Relaxed structures from a DFT study of a free-standing (111) film of 6 cation layers cut from polar orthorhombic (Pca21) Hf0.5Zr0.5O2; polar axis c, Hf and Zr in alternate planes, 1×2 cell, with 2 × (OH⁻ added on the positive face and H⁺ added on the negative face), doped with 2 Y for Hf and 1 O vacancy per 91 Å² cell

They can include metastable forms, forms that only their symmetry keeps from distorting, and reference structures, such as a clean host or a free molecule. Many lattices were held, and may come from another functional. Learned potentials proposed many of the starting structures, and made any amorphous part.

A film (4 H, 22 Hf, 97 O, 2 Y and 24 Zr atoms), relaxed in r2SCAN+rVV10:
149
Lattice="7.1419 0 0 7.0829 12.7104 0 0 0 32.9" pbc="T T F"
H 5.786 5.333 6.99
H 9.306 11.669 6.989
O 5.781 4.58 7.59
O 9.295 10.934 7.61
O 0.757 0.324 8.061
O 8.756 5.689 8.094
O 4.33 6.671 8.064
O 12.288 12.027 8.099
O 3.714 2.516 8.252
O 7.241 8.866 8.261
Zr 3.656 4.857 8.719
Zr 7.185 11.221 8.744
Hf 5.304 1.247 9.003
Zr 1.875 1.701 8.996
O 6.917 2.58 9.001
Hf 8.83 7.62 9.005
Zr 5.415 8.061 9.015
O 10.455 8.923 8.997
Hf 7.23 4.624 9.129
Hf 10.758 10.975 9.14
O 3.408 0.282 9.641
O 6.954 6.638 9.648
O 9.135 3.716 9.79
O 12.661 10.071 9.802
O 5.099 4.666 10.079
O 8.629 11.009 10.1
O 6.396 0.003 10.272
O 9.929 6.373 10.266
O 4.717 2.023 10.889
O 8.228 8.396 10.914
O 1.587 1.391 10.999
O 5.167 7.769 11.042
O 7.293 4.607 11.326
O 10.818 10.948 11.325
Zr 3.518 0.441 11.794
Zr 7.094 6.811 11.784
Zr 5.389 3.663 11.855
Zr 8.913 10.047 11.912
Hf 8.873 3.325 11.954
Hf 12.395 9.703 11.975
Hf 7.199 0.223 12.101
Hf 10.736 6.572 12.073
O 3.393 4.483 12.193
O 6.9 10.842 12.208
O 7.028 2.301 12.624
O 10.529 8.631 12.6
O 5.506 5.779 12.732
O 9.014 12.105 12.779
O 5.21 0.191 12.905
O 8.748 6.519 12.92
O 2.913 1.988 13.014
O 6.459 8.368 13.152
O 11.765 10.395 13.93
O 5.252 3.502 13.975
O 8.419 3.988 14.007
O 8.708 9.77 14.028
O 3.697 6.619 14.303
O 7.285 0.304 14.355
Zr 10.601 8.821 14.73
Zr 7.016 2.459 14.785
Hf 5.322 5.375 14.767
Zr 8.987 5.721 14.9
Hf 8.784 11.704 14.936
Zr 12.451 12.093 14.872
O 3.372 0.102 15.058
Y 3.516 2.358 15.065
O 6.974 6.484 15.076
Hf 7.142 8.612 15.069
O 6.884 10.652 15.574
O 5.504 1.431 15.816
O 9.025 7.761 15.75
O 5.133 8.331 15.786
O 3.654 4.655 15.875
O 1.447 2.296 16.043
O 6.386 4.142 16.134
O 9.99 10.383 16.113
O 8.191 12.397 16.891
O 8.694 5.42 17.033
O 12.243 11.816 17.001
O 7.248 8.721 17.29
O 3.591 2.276 17.421
Zr 6.957 10.841 17.73
Hf 5.198 1.023 17.915
Zr 1.704 1.342 17.882
Zr 3.319 4.36 17.902
Hf 8.722 7.393 17.909
Y 5.264 7.786 17.943
Hf 7.096 4.264 18.01
Zr 10.619 10.656 18.03
O 6.845 2.19 18.141
O 10.323 8.606 18.077
O 6.931 6.303 18.585
O 10.445 12.694 18.602
O 8.905 3.442 18.789
O 5.131 4.31 18.769
O 12.509 9.851 18.759
O 8.622 10.628 18.899
O 10.215 6.178 18.964
O 13.533 12.459 19.097
O 4.62 1.743 19.894
O 8.185 8.053 19.874
O 1.575 1.152 20.013
O 5.153 7.529 20.123
O 7.162 4.33 20.307
O 10.717 10.692 20.328
Zr 3.429 0.161 20.707
Zr 6.975 6.513 20.713
Zr 5.325 3.387 20.808
Zr 8.855 9.741 20.82
O 3.306 4.215 20.896
Hf 8.733 3.072 20.962
Hf 3.565 6.353 20.979
Hf 12.292 9.459 20.975
O 6.849 10.564 21.049
Hf 7.075 12.679 20.98
O 6.907 1.986 21.554
O 10.434 8.353 21.558
O 5.361 5.485 21.672
O 8.728 6.161 21.743
O 8.912 11.862 21.684
O 12.241 12.543 21.782
O 2.878 1.778 22.093
O 6.478 8.13 22.115
O 5.121 3.208 22.895
O 8.126 3.778 22.862
O 8.685 9.573 22.931
O 11.671 10.132 22.884
O 3.63 6.401 23.241
O 0.077 0.046 23.267
Hf 5.113 5.037 23.745
Zr 8.858 5.523 23.702
Zr 12.394 11.88 23.722
Zr 6.993 2.147 23.763
Zr 10.54 8.508 23.772
Hf 8.652 11.398 23.756
Hf 3.408 2.033 23.986
O 6.824 6.124 24.013
Hf 6.965 8.398 24.002
O 10.355 12.501 24.029
O 5.258 1.179 24.53
O 3.268 4.176 24.457
O 8.809 7.518 24.529
O 6.812 10.53 24.48
O 1.554 1.862 24.749
O 5.103 8.198 24.751
O 6.208 3.733 25.104
O 9.768 10.096 25.119
H 6.688 4.037 25.877
H 10.228 10.382 25.911

A film (4 H, 22 Hf, 97 O, 2 Y and 24 Zr atoms), relaxed in r2SCAN+rVV10:
149
Lattice="7.1419 0 0 7.0829 12.7104 0 0 0 33" pbc="T T F"
H 5.728 5.321 7.028
H 9.276 11.678 7.018
O 5.723 4.574 7.635
O 9.27 10.93 7.625
O 0.758 0.325 8.087
O 8.709 5.693 8.133
O 4.291 6.679 8.095
O 12.25 12.059 8.135
O 3.66 2.515 8.298
O 7.203 8.865 8.292
Zr 3.608 4.874 8.771
Zr 7.151 11.235 8.76
O 6.872 2.572 9.044
Hf 8.784 7.62 9.05
Zr 5.378 8.06 9.049
O 10.409 8.931 9.05
Hf 5.242 1.27 9.053
Zr 1.836 1.708 9.05
Hf 7.18 4.624 9.165
Hf 10.718 10.983 9.162
O 3.368 0.284 9.694
O 6.91 6.632 9.688
O 9.081 3.725 9.829
O 12.62 10.081 9.818
O 5.048 4.659 10.132
O 8.589 11.026 10.116
O 6.376 0.029 10.295
O 9.905 6.37 10.298
O 8.168 8.394 10.945
O 4.642 2.034 10.958
O 1.593 1.419 11.079
O 5.132 7.761 11.071
O 10.782 10.968 11.348
O 7.24 4.601 11.351
Zr 3.484 0.439 11.838
Zr 7.028 6.789 11.836
Zr 5.347 3.676 11.934
Zr 8.877 10.034 11.914
Hf 8.815 3.353 12
Hf 12.356 9.705 11.984
Hf 7.163 0.223 12.121
Hf 10.702 6.55 12.122
O 3.339 4.467 12.232
O 6.86 10.848 12.221
O 6.969 2.28 12.638
O 10.499 8.618 12.597
O 5.453 5.753 12.816
O 8.981 12.125 12.798
O 5.178 0.192 12.937
O 8.707 6.522 12.92
O 2.865 2.019 13.187
O 6.403 8.375 13.172
O 8.188 4.055 13.949
O 11.709 10.411 13.917
O 8.673 9.787 13.987
O 5.163 3.405 14.051
O 7.253 0.299 14.393
O 10.764 6.594 14.359
Zr 10.552 8.779 14.715
Zr 7.038 2.463 14.784
Hf 5.231 5.334 14.94
Zr 8.892 5.707 14.921
Hf 8.749 11.692 14.906
Zr 12.445 12.048 14.878
O 3.369 0.128 15.067
Hf 3.579 2.235 15.074
O 6.902 6.493 15.1
Hf 7.059 8.624 15.071
O 6.893 10.699 15.535
O 3.378 4.278 15.604
O 8.934 7.834 15.699
O 5.439 1.423 15.78
O 5.098 8.452 15.794
O 1.599 2.159 15.893
O 9.916 10.342 16.056
O 6.454 4.049 16.16
O 4.655 6.016 16.858
O 8.743 5.431 17.044
O 8.481 12.321 16.995
O 12.165 11.813 17.061
O 3.649 2.322 17.34
O 6.977 8.702 17.423
Zr 3.462 4.491 17.737
Zr 5.278 7.622 17.841
Y 6.965 10.904 17.789
Zr 1.809 1.424 17.88
Hf 10.398 10.859 17.898
Zr 5.251 1.091 17.96
Y 8.844 7.546 17.965
O 6.982 2.177 18.053
Hf 7.172 4.319 18.052
O 10.841 8.87 18.114
O 3.399 0.083 18.671
O 6.912 6.317 18.66
O 9.025 3.505 18.79
O 5.189 4.155 18.82
O 8.74 10.459 18.951
O 10.352 6.212 19.072
O 13.492 12.544 19.206
O 1.621 1.163 20.04
O 4.65 1.786 19.959
O 5.321 7.793 20.021
O 8.325 8.06 20.093
O 10.984 10.694 20.215
O 7.233 4.365 20.345
Zr 3.537 0.195 20.747
Zr 7.017 6.586 20.739
Zr 5.368 3.45 20.831
Zr 9.031 9.754 20.878
O 6.923 10.547 20.935
Hf 0.079 0 21.032
Hf 8.799 3.101 20.959
O 3.348 4.251 21.044
Hf 3.555 6.38 21.022
Hf 12.368 9.499 21.223
O 6.959 2.012 21.577
O 5.389 5.583 21.679
O 10.556 8.37 21.676
O 9.028 11.823 21.696
O 8.768 6.181 21.834
O 12.322 12.53 21.858
O 2.926 1.773 22.134
O 6.47 8.134 22.253
O 5.19 3.247 22.934
O 8.187 3.792 22.897
O 8.725 9.559 22.991
O 11.671 10.176 23.032
O 0.176 0.064 23.288
O 3.67 6.42 23.362
Zr 7.066 2.186 23.782
Hf 5.16 5.059 23.786
Zr 8.903 5.52 23.766
Hf 8.726 11.397 23.804
Zr 12.469 11.94 23.815
Zr 10.577 8.498 23.907
Hf 3.46 2.062 24.02
O 6.868 6.143 24.09
Hf 7.018 8.396 24.119
O 10.412 12.517 24.107
O 3.328 4.172 24.512
O 6.867 10.567 24.53
O 5.327 1.209 24.566
O 8.854 7.523 24.65
O 1.612 1.893 24.789
O 5.152 8.236 24.876
O 6.273 3.752 25.138
O 9.765 10.109 25.217
H 6.744 4.053 25.918
H 10.243 10.438 25.982

A film (4 H, 22 Hf, 97 O, 2 Y and 24 Zr atoms), relaxed in r2SCAN+rVV10:
149
Lattice="7.1419 0 0 7.0829 12.7104 0 0 0 33.2" pbc="T T F"
H 6.236 4.241 6.986
H 5.247 6.115 7.741
O 5.931 4.643 7.803
O 4.58 6.719 8.166
O 8.091 12.645 8.374
O 3.408 2.438 8.456
O 8.678 5.792 8.477
O 12.249 11.78 8.47
O 7.141 8.957 8.675
O 7.093 2.523 9.043
Y 3.523 4.722 9.029
O 10.502 8.94 9.123
Zr 7.027 11.206 9.23
Y 5.207 1.316 9.251
Zr 1.794 1.581 9.329
Zr 8.792 7.633 9.419
Zr 5.439 8.082 9.438
Hf 7.222 4.568 9.503
Hf 10.83 10.909 9.695
O 6.905 6.637 10.046
O 3.373 0.196 10.078
O 9.04 3.685 10.22
O 5.25 4.45 10.326
O 8.751 10.759 10.31
O 12.607 10.025 10.351
O 10.062 6.519 10.585
O 13.597 12.683 10.613
O 1.602 1.397 11.427
O 4.605 2.048 11.364
O 8.183 8.369 11.35
O 5.162 7.763 11.477
O 7.288 4.634 11.731
O 10.814 10.951 11.79
Zr 3.503 0.468 12.192
Zr 5.366 3.693 12.248
Zr 7.038 6.766 12.204
Hf 8.843 3.335 12.322
Zr 8.899 10.035 12.299
Hf 7.195 0.235 12.485
O 3.36 4.503 12.495
Hf 10.724 6.582 12.487
Hf 12.396 9.672 12.459
O 6.921 10.829 12.562
O 6.974 2.289 12.968
O 10.514 8.635 13.018
O 5.453 5.755 13.165
O 8.996 12.108 13.155
O 5.204 0.166 13.28
O 8.742 6.535 13.283
O 2.855 2.029 13.554
O 6.434 8.361 13.58
O 8.207 4.059 14.289
O 11.749 10.404 14.342
O 5.166 3.421 14.398
O 8.714 9.773 14.419
O 7.278 0.284 14.722
O 10.808 6.625 14.731
Zr 7.05 2.467 15.114
Zr 8.929 5.688 15.24
Zr 10.58 8.803 15.159
Zr 12.486 12.07 15.245
Hf 5.241 5.343 15.322
Hf 8.787 11.707 15.324
O 3.383 0.142 15.446
Hf 3.601 2.252 15.426
O 6.923 6.491 15.457
Hf 7.151 8.6 15.461
O 3.388 4.291 15.957
O 6.932 10.651 15.96
O 5.463 1.424 16.11
O 9 7.769 16.127
O 1.607 2.198 16.228
O 5.154 8.542 16.24
O 6.441 4.04 16.499
O 9.967 10.397 16.515
O 4.635 6.059 17.262
O 8.172 12.422 17.258
O 8.727 5.441 17.354
O 12.266 11.801 17.352
O 3.677 2.284 17.67
O 7.22 8.638 17.683
Zr 3.461 4.464 18.094
Zr 7.002 10.825 18.098
Zr 1.798 1.371 18.184
Zr 5.339 7.719 18.195
Hf 5.255 1.012 18.26
Hf 8.798 7.359 18.271
O 6.934 2.154 18.4
Hf 7.155 4.259 18.381
O 10.476 8.508 18.4
Hf 10.698 10.618 18.388
O 6.941 6.306 18.907
O 10.481 12.664 18.902
O 9.008 3.445 19.067
O 12.549 9.8 19.069
O 5.167 4.189 19.175
O 8.707 10.549 19.18
O 10.011 6.065 19.446
O 13.548 12.422 19.443
O 4.659 1.7 20.206
O 8.203 8.053 20.212
O 1.617 1.124 20.315
O 5.16 7.479 20.32
O 7.225 4.306 20.622
O 10.767 10.662 20.623
Zr 3.469 0.133 21.021
Zr 7.012 6.486 21.026
Zr 5.361 3.356 21.141
Zr 8.902 9.712 21.144
Hf 8.791 3.05 21.262
O 3.35 4.17 21.344
Hf 3.577 6.3 21.318
Hf 12.333 9.406 21.265
O 6.891 10.526 21.345
Hf 7.119 12.657 21.314
O 6.949 1.96 21.864
O 10.491 8.315 21.867
O 5.413 5.463 21.995
O 8.954 11.819 21.994
O 8.738 6.159 22.103
O 12.279 12.516 22.1
O 2.915 1.724 22.409
O 6.457 8.079 22.412
O 5.167 3.167 23.238
O 8.159 3.746 23.178
O 8.709 9.524 23.239
O 11.7 10.102 23.179
O 0.119 0.01 23.578
O 3.661 6.364 23.581
Zr 8.885 5.483 24.037
Zr 12.427 11.84 24.035
Zr 7.035 2.116 24.083
Hf 5.146 4.999 24.071
Zr 10.576 8.471 24.084
Hf 8.687 11.356 24.07
Hf 3.45 1.996 24.302
Hf 6.992 8.353 24.304
O 6.847 6.102 24.351
O 10.389 12.459 24.351
O 3.306 4.134 24.785
O 6.847 10.491 24.784
O 5.297 1.135 24.851
O 8.839 7.491 24.851
O 1.595 1.826 25.066
O 5.136 8.183 25.068
O 6.26 3.702 25.427
O 9.801 10.058 25.427
H 6.726 3.994 26.214
H 10.267 10.352 26.212

A film (4 H, 22 Hf, 97 O, 2 Y and 24 Zr atoms), relaxed in r2SCAN+rVV10:
149
Lattice="7.1419 0 0 7.0829 12.7104 0 0 0 33" pbc="T T F"
H 5.766 5.082 7.002
H 0.823 0.19 7.108
O 5.687 4.531 7.785
O 8.178 12.676 8.003
O 8.745 5.442 8.192
O 4.2 6.682 8.242
O 3.491 2.624 8.318
O 6.997 9.07 8.309
O 12.327 11.877 8.258
O 10.621 9.131 8.774
O 7.176 2.529 8.875
Zr 3.59 4.826 8.904
Y 8.912 7.625 8.998
Y 5.276 1.38 9.091
Zr 5.353 8.051 9.133
Zr 6.985 11.07 9.055
Zr 1.915 1.752 9.224
Hf 7.238 4.592 9.264
Hf 10.879 10.987 9.472
O 6.903 6.627 9.715
O 3.379 0.283 9.835
O 8.777 10.828 10.013
O 9.165 3.695 10.091
O 12.645 10.056 10.145
O 5.105 4.489 10.209
O 9.969 6.326 10.444
O 13.684 12.708 10.372
O 8.162 8.431 11.12
O 4.657 2.046 11.186
O 5.141 7.759 11.196
O 1.634 1.443 11.257
O 7.278 4.617 11.456
O 10.825 10.978 11.555
Zr 7.07 6.796 11.887
Zr 3.517 0.487 12.008
Zr 5.384 3.706 12.097
Zr 8.901 10.037 12.064
Hf 8.857 3.374 12.176
Hf 12.407 9.661 12.232
Hf 7.208 0.248 12.273
Hf 10.726 6.57 12.26
O 6.928 10.845 12.33
O 3.376 4.496 12.441
O 6.992 2.297 12.786
O 10.525 8.638 12.778
O 5.499 5.775 12.944
O 9.003 12.122 12.934
O 5.221 0.169 13.067
O 8.72 6.544 13.064
O 6.43 8.357 13.338
O 2.87 2.028 13.368
O 8.173 4.081 14.096
O 11.764 10.406 14.108
O 5.184 3.42 14.213
O 8.724 9.78 14.177
O 7.286 0.283 14.516
O 10.818 6.641 14.512
Zr 7.056 2.465 14.93
Zr 10.589 8.806 14.926
Zr 8.94 5.71 15.019
Zr 12.498 12.064 15.033
Hf 5.251 5.361 15.103
Hf 8.798 11.709 15.104
O 3.396 0.141 15.228
Hf 3.618 2.259 15.236
Hf 7.15 8.6 15.223
O 6.925 6.506 15.273
O 3.392 4.302 15.74
O 6.945 10.651 15.738
O 5.472 1.418 15.906
O 9.006 7.783 15.899
O 1.621 2.207 16.024
O 5.16 8.554 16.015
O 6.433 4.046 16.3
O 9.978 10.398 16.29
O 4.634 6.073 17.044
O 8.186 12.424 17.042
O 8.735 5.449 17.136
O 12.278 11.799 17.137
O 3.689 2.288 17.463
O 7.228 8.645 17.459
Zr 3.468 4.475 17.877
Zr 7.014 10.824 17.877
Zr 1.807 1.373 17.977
Hf 8.804 7.367 18.049
Zr 5.349 7.727 17.973
Hf 5.267 1.011 18.053
O 6.944 2.158 18.187
Hf 7.164 4.267 18.169
O 10.484 8.513 18.18
Hf 10.706 10.619 18.167
O 6.948 6.313 18.688
O 10.492 12.667 18.688
O 9.018 3.45 18.853
O 12.559 9.804 18.851
O 5.173 4.199 18.964
O 8.717 10.551 18.961
O 10.014 6.071 19.23
O 13.562 12.424 19.227
O 4.67 1.703 19.994
O 8.209 8.06 19.992
O 1.627 1.128 20.102
O 5.167 7.484 20.1
O 7.234 4.313 20.408
O 10.775 10.666 20.405
Zr 3.478 0.136 20.807
Zr 7.019 6.492 20.808
Zr 5.369 3.363 20.926
Zr 8.91 9.716 20.927
Hf 8.8 3.056 21.047
Hf 12.342 9.411 21.046
O 3.357 4.176 21.131
Hf 3.585 6.306 21.1
O 6.9 10.53 21.128
Hf 7.128 12.661 21.1
O 6.958 1.965 21.649
O 10.499 8.321 21.649
O 5.421 5.469 21.778
O 8.963 11.823 21.778
O 8.746 6.166 21.886
O 12.288 12.519 21.885
O 2.924 1.729 22.194
O 6.464 8.085 22.194
O 5.176 3.174 23.022
O 8.168 3.751 22.963
O 8.717 9.528 23.022
O 11.709 10.106 22.962
O 0.128 0.014 23.363
O 3.669 6.37 23.364
Zr 8.893 5.489 23.82
Zr 12.435 11.844 23.82
Zr 7.043 2.121 23.867
Hf 5.154 5.005 23.855
Zr 10.584 8.476 23.867
Hf 8.696 11.36 23.855
Hf 3.458 2.003 24.087
O 6.855 6.108 24.133
Hf 6.999 8.358 24.087
O 10.397 12.463 24.133
O 5.305 1.141 24.632
O 3.314 4.14 24.571
O 8.846 7.496 24.633
O 6.856 10.496 24.571
O 1.603 1.831 24.851
O 5.144 8.187 24.852
O 6.269 3.708 25.212
O 9.811 10.063 25.212
H 6.735 3.999 25.998
H 10.277 10.355 25.998

A film (4 H, 22 Hf, 97 O, 2 Y and 24 Zr atoms), relaxed in r2SCAN+rVV10:
149
Lattice="7.1419 0 0 7.0829 12.7104 0 0 0 33" pbc="T T F"
H 5.128 3.708 7.015
H 4.808 6.278 7.361
O 5.185 4.497 7.562
O 8.87 5.6 8.078
O 4.376 6.783 8.072
O 8.212 12.671 8.165
O 7.013 9.222 8.297
O 12.24 12.113 8.341
O 3.571 2.411 8.405
O 6.895 2.352 8.846
O 10.634 9.165 8.778
Zr 3.416 4.775 8.92
Y 8.865 7.711 8.969
Zr 7.058 11.272 8.993
Y 7.054 4.615 9.079
Hf 5.174 1.324 9.244
Zr 1.791 1.602 9.165
Zr 5.443 8.235 9.163
Hf 10.837 11.025 9.503
O 6.881 6.774 9.665
O 3.365 0.303 9.95
O 9.074 3.654 9.969
O 12.63 10.163 10.138
O 8.746 10.839 10.085
O 4.989 4.634 10.222
O 10.019 6.416 10.334
O 6.479 0.076 10.411
O 4.686 2.071 11.121
O 8.157 8.455 11.123
O 1.558 1.446 11.227
O 5.132 7.848 11.192
O 7.228 4.679 11.471
O 10.785 11 11.584
Zr 7.028 6.833 11.856
Zr 3.461 0.523 12.062
Hf 8.779 3.417 12.098
Zr 5.341 3.793 12.053
Zr 8.863 10.059 12.078
Hf 10.685 6.62 12.209
Hf 12.382 9.724 12.233
Hf 7.173 0.295 12.301
O 3.302 4.544 12.36
O 6.895 10.903 12.354
O 6.953 2.347 12.772
O 10.498 8.672 12.781
O 5.433 5.839 12.92
O 8.694 6.58 13.02
O 8.969 12.166 12.955
O 5.18 0.231 13.076
O 2.837 2.095 13.324
O 6.416 8.409 13.329
O 8.155 4.118 14.069
O 11.728 10.455 14.113
O 5.137 3.486 14.175
O 8.693 9.824 14.192
O 7.248 0.336 14.515
O 10.771 6.681 14.492
Zr 7.018 2.529 14.908
Zr 10.555 8.845 14.918
Zr 8.899 5.753 14.986
Zr 12.46 12.113 15.037
Hf 5.208 5.417 15.082
Hf 8.761 11.753 15.112
O 3.355 0.199 15.207
Hf 3.577 2.317 15.212
O 6.893 6.549 15.241
Hf 7.116 8.646 15.214
O 3.357 4.351 15.725
O 6.906 10.7 15.737
O 5.428 1.478 15.888
O 8.97 7.827 15.89
O 1.584 2.253 16.002
O 5.127 8.592 16.004
O 6.395 4.099 16.277
O 9.95 10.453 16.286
O 4.599 6.121 17.029
O 8.148 12.474 17.037
O 8.697 5.496 17.116
O 12.24 11.856 17.13
O 3.649 2.34 17.443
O 7.191 8.693 17.453
Zr 3.43 4.526 17.86
Zr 6.975 10.874 17.874
Hf 5.228 1.069 18.039
Zr 1.771 1.428 17.962
Hf 8.768 7.412 18.032
Zr 5.311 7.774 17.963
Hf 7.127 4.318 18.15
O 6.908 2.21 18.169
O 10.447 8.562 18.168
Hf 10.668 10.67 18.163
O 3.37 0.009 18.676
O 6.911 6.362 18.675
O 8.98 3.5 18.838
O 12.52 9.854 18.841
O 5.136 4.247 18.946
O 8.68 10.601 18.953
O 9.979 6.12 19.214
O 13.52 12.478 19.217
O 4.63 1.756 19.979
O 8.174 8.107 19.98
O 1.588 1.179 20.087
O 5.13 7.533 20.089
O 7.196 4.363 20.392
O 10.737 10.716 20.396
Zr 3.44 0.187 20.795
Zr 6.983 6.541 20.794
Zr 5.332 3.414 20.911
Zr 8.872 9.764 20.916
Hf 8.762 3.107 21.032
Hf 12.304 9.46 21.036
Hf 0.007 0.001 21.088
O 3.32 4.226 21.116
Hf 3.547 6.355 21.086
O 6.861 10.58 21.115
O 6.92 2.016 21.635
O 10.461 8.369 21.638
O 5.384 5.519 21.764
O 8.925 11.873 21.765
O 8.709 6.214 21.872
O 12.25 12.57 21.872
O 2.884 1.779 22.18
O 6.428 8.135 22.182
O 8.13 3.801 22.949
O 5.138 3.223 23.008
O 8.679 9.578 23.011
O 11.672 10.155 22.951
O 0.09 0.064 23.35
O 3.631 6.419 23.351
Hf 5.117 5.054 23.841
Zr 8.856 5.538 23.806
Hf 8.658 11.41 23.842
Zr 12.397 11.894 23.806
Zr 7.005 2.171 23.853
Zr 10.547 8.525 23.856
Hf 3.42 2.053 24.073
O 6.818 6.157 24.118
Hf 6.962 8.407 24.074
O 10.36 12.513 24.118
O 5.267 1.191 24.617
O 3.277 4.189 24.557
O 8.809 7.546 24.619
O 6.818 10.546 24.558
O 1.565 1.882 24.838
O 5.107 8.236 24.84
O 6.231 3.757 25.199
O 9.772 10.113 25.2
H 6.698 4.05 25.984
H 10.24 10.407 25.985

A film (4 H, 22 Hf, 97 O, 2 Y and 24 Zr atoms), relaxed in r2SCAN+rVV10:
149
Lattice="7.1419 0 0 7.0829 12.7104 0 0 0 33" pbc="T T F"
H 1.09 0.351 7.015
H 5.711 5.205 7.075
O 5.66 4.548 7.775
O 1.27 0.108 7.929
O 8.719 5.385 8.168
O 4.139 6.666 8.211
O 6.972 8.877 8.216
O 12.197 12.148 8.29
O 3.628 2.512 8.443
O 10.596 9.152 8.696
Zr 3.582 4.838 8.911
Y 8.878 7.602 8.937
Y 7.031 11.077 8.908
O 7.013 2.458 8.962
Zr 5.334 8.047 9.09
Zr 5.242 1.319 9.237
Zr 1.91 1.719 9.257
Hf 7.197 4.575 9.253
Hf 10.861 10.992 9.469
O 6.892 6.581 9.714
O 3.387 0.308 9.926
O 9.116 3.66 10.043
O 8.85 10.84 10.049
O 12.596 10.025 10.074
O 5.074 4.53 10.237
O 6.535 0.115 10.376
O 9.943 6.305 10.423
O 4.687 2.034 11.149
O 8.146 8.425 11.082
O 5.139 7.737 11.173
O 1.619 1.435 11.268
O 7.269 4.601 11.452
O 10.853 10.99 11.57
Zr 7.067 6.794 11.862
Zr 8.897 10.033 12.018
Zr 3.501 0.464 12.06
Zr 5.386 3.715 12.1
Hf 8.84 3.375 12.171
Hf 10.724 6.564 12.23
Hf 12.408 9.649 12.174
Hf 7.194 0.244 12.274
O 6.917 10.853 12.267
O 3.366 4.485 12.417
O 10.521 8.633 12.744
O 6.987 2.296 12.791
O 5.496 5.767 12.936
O 8.99 12.113 12.933
O 8.72 6.537 13.043
O 5.223 0.19 13.076
O 6.435 8.358 13.31
O 2.874 2.036 13.359
O 8.171 4.078 14.087
O 11.781 10.398 14.082
O 5.177 3.42 14.205
O 8.721 9.78 14.16
O 7.281 0.275 14.511
O 10.816 6.64 14.488
Zr 7.052 2.462 14.928
Zr 10.59 8.808 14.892
Zr 8.94 5.715 15
Zr 12.492 12.049 15.029
Hf 5.249 5.365 15.092
Hf 8.794 11.698 15.096
O 3.393 0.138 15.201
Hf 3.619 2.259 15.235
Hf 7.148 8.599 15.197
O 6.925 6.505 15.255
O 3.389 4.303 15.729
O 6.944 10.646 15.731
O 5.468 1.415 15.901
O 9.008 7.784 15.88
O 1.62 2.2 16.012
O 5.157 8.548 15.995
O 6.429 4.046 16.29
O 9.991 10.398 16.27
O 4.629 6.073 17.031
O 8.189 12.418 17.034
O 8.732 5.45 17.12
O 12.277 11.799 17.128
O 7.226 8.643 17.444
O 3.686 2.286 17.452
Zr 3.465 4.477 17.866
Zr 7.013 10.82 17.869
Hf 5.266 1.01 18.045
Zr 1.804 1.37 17.968
Hf 8.802 7.367 18.03
Zr 5.347 7.728 17.955
O 6.943 2.157 18.175
Hf 7.163 4.268 18.157
O 10.482 8.512 18.168
Hf 10.704 10.616 18.155
O 6.945 6.313 18.674
O 10.49 12.664 18.678
O 9.015 3.449 18.841
O 12.556 9.802 18.838
O 8.717 10.546 18.948
O 5.171 4.198 18.952
O 10.01 6.07 19.216
O 13.562 12.423 19.217
O 4.667 1.702 19.984
O 8.208 8.058 19.978
O 1.626 1.127 20.091
O 5.165 7.483 20.086
O 7.232 4.311 20.395
O 10.773 10.663 20.394
Zr 3.477 0.134 20.797
Zr 7.017 6.492 20.793
Zr 5.368 3.362 20.913
Zr 8.909 9.713 20.914
Hf 8.798 3.055 21.036
Hf 12.34 9.408 21.034
O 3.356 4.175 21.118
Hf 3.583 6.305 21.086
O 6.898 10.528 21.114
Hf 7.126 12.659 21.09
O 6.956 1.963 21.637
O 10.497 8.318 21.637
O 5.419 5.468 21.765
O 8.961 11.82 21.766
O 8.744 6.164 21.873
O 12.287 12.516 21.873
O 2.921 1.727 22.183
O 6.463 8.082 22.182
O 5.174 3.172 23.01
O 8.166 3.749 22.951
O 8.715 9.526 23.01
O 11.708 10.103 22.951
O 0.126 0.011 23.352
O 3.667 6.368 23.351
Hf 5.152 5.003 23.842
Zr 8.892 5.487 23.806
Hf 8.694 11.357 23.844
Zr 12.433 11.841 23.808
Zr 7.041 2.119 23.856
Zr 10.583 8.473 23.856
Hf 3.456 2.001 24.075
O 6.854 6.106 24.12
Hf 6.998 8.355 24.075
O 10.395 12.46 24.12
O 5.303 1.139 24.62
O 3.313 4.138 24.558
O 8.845 7.494 24.62
O 6.854 10.493 24.559
O 1.601 1.829 24.84
O 5.143 8.184 24.84
O 6.267 3.705 25.2
O 9.81 10.06 25.201
H 6.736 4.001 25.983
H 10.277 10.354 25.985
